First-principles data

Crystal; System; Method; Remark; Result
reaction SiHCl3* → SiHCl2* + Cl* on Si-terminated IrSi(011) (axes b < a < c) precovered with 3.8 PF3 per nm²; in-plane cell area 1.57 nm²; harmonic transition-state theory on optB88-vdW//rev-vdW-DF2; "the same calculation in rev-vdW-DF2 missed its lab check on clean surfaces' barriers; a lower path, on which other bonds change too, may exist; may be too fast, as any rise to the separated fragments isn't counted"; "log10 of the forward rate constant in s⁻¹ (200 °C) -1.5; log10 of the forward rate constant in s⁻¹ (300 °C) 0.8; log10 of the forward rate constant in s⁻¹ (400 °C) 2.5; log10 of the reaction probability per collision from the gas (300 °C, if the layer doesn't block it) -11.1"
the aqueous cleavage of the Zr-O bond of Zr(OH)3-OZr(OH)3 (a cluster model of ZrO2) by water; 6 further explicit waters, in pure water, hydrolysis; ωB97M-V/SMD//B3LYP-D4; "this method missed its lab check; the metal has fewer neighbors than in many solids, so may react far more easily than its film; the metal may hold too few waters; ωB97M-V's barriers on metals are below measured ones; forms with a further bridge, which can be much lower, were left out"; "gas-phase electronic part of the Gibbs energy barrier at 25 °C 40.9 kJ/mol; continuum solvation part of the Gibbs energy barrier at 25 °C 4.8 kJ/mol; zero-point part of the Gibbs energy barrier at 25 °C -4.3 kJ/mol; thermal enthalpy part of the Gibbs energy barrier at 25 °C -2.7 kJ/mol; entropic (-TΔS) part of the Gibbs energy barrier at 25 °C 7.6 kJ/mol"
a-InGaZnO (In:Ga:Zn = 1:4:1); "Ga atom (bonded to 4 O; 3.59 Å from the defect) at interstitial H (charge -1; as H on metal; nearest metals Ga at 1.5 Å, Ga at 2.6 Å, Ga at 2.6 Å, In at 2.9 Å and Zn at 3.2 Å)"; LAK on r2SCAN geometries; "such values missed their lab check; a learned potential made the glass; usually not the lowest form at this charge; includes a lasting rearrangement of the glass"; quadrupole coupling C_Q of ⁷¹Ga 16.3 MHz
N transport along the Σ11 (113)/[1-10] symmetric tilt grain boundary in face-centred cubic Au; -; DFT (PBEsol); the same calculation in r2SCAN missed its lab check; "energy of the substitutional N above the most stable state of N there 0.35 eV; energy of the interstitial N above the most stable state of N there 0.00 eV"